DFT results

We ran r2SCAN on Al on N's site in WN (space group Pm-3m) (rich limits set by the pure elements or spontaneous vacancies, ignoring other compounds) (remark: not checked against measurements) and found that its Al impurity formation energy in the W-rich limit, referenced to bulk Al is 0.19 eV and its Al impurity formation energy in the N-rich limit, referenced to bulk Al is 1.15 eV.

When F at a vacancy trap on the Si sublattice of RuSi (ruthenium monosilicide) (space group Pm-3m, No. 221) (8 Ru and 6 Si around F, counting Si vacancy formation relative to pure Si, F supplied by HF with loss of H2) is calculated with r2SCAN (remark: not checked against measurements), the dissolution energy neglecting zero-point vibrations is 2.62 eV and the ZPE-corrected solution energy is 2.54 eV.

When interstitial Ga in amorphous Si3N4 (defect charge +2, EF at mid-gap, mean over cells (lowest-energy site in each)) is calculated with r2SCAN+rVV10 on r2SCAN geometries (remark: not checked against measurements; a learned potential made the glass; the guest binds to a flaw of the glass in some cells; the glass settled further in some cells; charge or spin leaves the guest in some cells), the solution energy relative to bulk Ga is 2.02 eV and the E_sol (ref. free Ga atom) is -1.01 eV.

When B at a vacancy trap on the Ti sublattice of TiN (titanium(III) nitride) (space group Fm-3m, No. 225) (B with 3 N neighbors, incl. vacancy formation, μ_B from α-B, μ_Ti from elemental Ti) is calculated with r2SCAN+rVV10 on rescaled r2SCAN geometries (remark: not checked against measurements), the dissolution energy neglecting zero-point vibrations is 4.60 eV.

We ran r2SCAN on r2SCAN+rVV10 geometries on one Kr atom in amorphous Si4O5N2 (at one cell's lowest site, centred 3.17 Å from the nearest atom of the undisturbed glass, closest contact Kr to O 3.21 Å) (remark: not checked against measurements; a learned potential made the glass) and found that its binding energy of the dissolved species in the host (free gas as zero, negative if bound) is 0.01 eV.

When Pd_Si in NiSi (nickel monosilicide) (space group Pnma, No. 62) is calculated with optB86b-vdW on r2SCAN geometries (remark: not checked against measurements; may not be converged with the cell's size), the Pd impurity formation energy, referenced to bulk Pd and bulk Si is 1.12 eV.

We ran DD-PBE0 on r2SCAN geometries on an extra Cu atom in hydrogenated amorphous silicon nitride (SiN:H) with 20% H (charge +1, Fermi level at mid-gap, mean over cells' lowest sites) (remark: not checked against measurements; the glass is a bond-switching model; the glass settled further in some cells; the guest binds to a flaw of the glass in some cells) and found that its E_sol (ref. free Cu atom) is -1.99 eV.

We ran RPBE on rescaled r2SCAN geometries on the N–vacancy complex in Ti (titanium) (space group P6_3/mmc, No. 194) (relative to the vacancy-free host, N adjacent to 6 Ti, NH3 as N source and H2 as by-product) (remark: not checked against measurements; a site further from the vacancy may bind it more) and found that its dissolution energy neglecting zero-point vibrations is -0.40 eV and its ZPE-corrected solution energy (ZPE from r2SCAN) is -0.80 eV.

When cobalt interstitial in methylated silica glass (SiCOH) with two methyls per three silicon atoms (defect charge +2, EF at mid-gap, mean over cells (lowest-energy site in each)) is calculated with r2SCAN+rVV10 on r2SCAN geometries (remark: not checked against measurements; the glass is a bond-switching model), the solution energy relative to bulk Co is 4.34 eV and the E_sol (ref. free Co atom) is -0.55 eV.

We ran r2SCAN on an extra Al atom in organosilicate glass (SiCOH) with one methyl group to three Si (charge +2, Fermi level at mid-gap, mean over cells' lowest sites) (remark: not checked against measurements; the glass is a bond-switching model) and found that its solution energy relative to bulk Al is 3.25 eV and its E_sol (ref. free Al atom) is -0.33 eV.

When Li on Ti's site in TiSi2 (space group Fddd) is calculated with optB86b-vdW on r2SCAN geometries (remark: not checked against measurements), the Li impurity formation energy, referenced to bulk Li and bulk Ti is 2.63 eV.

We ran r2SCAN on Ge_Ru in RuAl (ruthenium monoaluminide) (space group Pm-3m, No. 221) (remark: not checked against measurements) and found that its Ge impurity formation energy, referenced to bulk Ge and bulk Ru is 0.87 eV.

When interstitial Y in amorphous Si4O5N2 (defect charge +2, EF at mid-gap, mean over cells (lowest-energy site in each)) is calculated with r2SCAN+rVV10 on r2SCAN geometries (remark: not checked against measurements; a learned potential made the glass), the solution energy relative to bulk Y is -0.75 eV and the E_sol (ref. free Y atom) is -5.09 eV.

We ran PBEsol on r2SCAN geometries on W_i in Ta2N (tantalum heminitride) (space group P-31m, No. 162) (remark: not checked against measurements; a lower, disordered structure isn't counted; it pushes an atom of N off its site) and found that its solution energy of W relative to bulk W is 9.00 eV.

We ran r2SCAN on r2SCAN+rVV10 geometries on one He atom in Al2SiO5 in non-crystalline form (site of lowest insertion energy in one supercell, nearest atom of the unperturbed glass 2.96 Å from its center, tightest contact He–O 2.97 Å) (remark: not checked against measurements; a learned potential made the glass) and found that its binding energy of the dissolved species in the host (free gas as zero, negative if bound) is 0.00 eV.

We ran r2SCAN on interstitial La in amorphous Si2N2O (defect charge +2, EF at mid-gap, mean over cells (lowest-energy site in each)) (remark: not checked against measurements; a learned potential made the glass; charge or spin leaves the guest in some cells; the guest binds to a flaw of the glass in some cells; the glass settled further in some cells) and found that its solution energy relative to bulk La is -0.77 eV and its E_sol (ref. free La atom) is -4.69 eV.

When Al_Cu in Cu (copper) (space group Fm-3m, No. 225) is calculated with PBEsol on r2SCAN geometries (remark: not checked against measurements), the solution energy of Al relative to bulk Al is -0.69 eV.

When one Cl2 molecule in OSG network (SiCOH) of composition Si30C10O55H30 with a third as many CH3 groups as silicon atoms (site of lowest insertion energy in one supercell, nearest atom of the unperturbed glass 2.51 Å from its center, tightest contact Cl–H 2.92 Å) is calculated with r2SCAN on r2SCAN+rVV10 geometries (remark: not checked against measurements; the glass is a bond-switching model), the binding energy of the dissolved species in the host (free gas as zero, negative if bound) is -0.17 eV.

When one Ne atom in amorphous HfSiO4 (at one cell's lowest site, centred 3.04 Å from the nearest atom of the undisturbed glass, closest contact Ne to O 3.05 Å) is calculated with r2SCAN+rVV10 (remark: not checked against measurements; a learned potential made the glass), the binding energy of the dissolved species in the host (free gas as zero, negative if bound) is -0.18 eV and the vibrational zero-point contribution to the solution energy E_sol is 0.01 eV.

When interstitial Mo in amorphous In2O3 (for q = 0, averaged over cells with only the lowest-energy site of each counted) is calculated with HSE06 on r2SCAN geometries (remark: not checked against measurements; a learned potential made the glass; an electronic state is unsure; charge or spin leaves the guest in some cells), the E_sol (ref. free Mo atom) is -5.19 eV.

We ran RPBE on r2SCAN geometries on Ru_Ni in NiAl (nickel monoaluminide) (space group Pm-3m, No. 221) (rich limits from the elemental reference phases or the onset of spontaneous vacancy formation, neglecting secondary compound phases) (remark: not checked against measurements) and found that its Ru impurity formation energy in the Ni-rich limit, referenced to bulk Ru is 0.00 eV and its Ru impurity formation energy in the Al-rich limit, referenced to bulk Ru is -1.04 eV.

We ran DD-PBE0 on r2SCAN geometries on interstitial Sb in amorphous Si2N2O (defect charge -1, EF at mid-gap, mean over cells (lowest-energy site in each)) (remark: not checked against measurements; a learned potential made the glass; the guest binds to a flaw of the glass in some cells; the glass settled further in some cells) and found that its E_sol (ref. free Sb atom) is 0.74 eV.

We ran rev-vdW-DF2 on r2SCAN+rVV10 geometries on one Ne atom in phosphosilicate glass with one P to eight Si (modelled as Si32P4O74) (at one cell's lowest site, centred 2.96 Å from the nearest atom of the undisturbed glass, closest contact Ne to O 2.97 Å) (remark: not checked against measurements; the glass is a bond-switching model) and found that its binding energy of the dissolved species in the host (free gas as zero, negative if bound) is -0.08 eV.

We ran r2SCAN+rVV10 on rescaled r2SCAN geometries on F at a vacancy trap on the Al sublattice of CuAl2 (copper dialuminide) (space group I4/mcm, No. 140) (F adjacent to 2 Al, relative to the vacancy-free host and F2 gas, pure Al as reservoir for the removed Al) (remark: not checked against measurements) and found that its dissolution energy neglecting zero-point vibrations is -2.49 eV and its ZPE-corrected solution energy (ZPE from r2SCAN) is -2.47 eV.